Calculated properties

compound	symmetry	theory	lattice thermal conductivity at 300 K by Slack's formula [W/(m K)]
Mn2Ge3O8	#12	Slack's formula on r2SCAN+U's elastic constants	3.27
samarium scandate	#62	Slack's formula on r2SCAN's elastic constants	8.62
AgIn5Se8	P-42m	Slack's formula on r2SCAN+rVV10's elastic constants	0.9
TiSi2O6	#15	Slack's formula on r2SCAN's elastic constants	12.1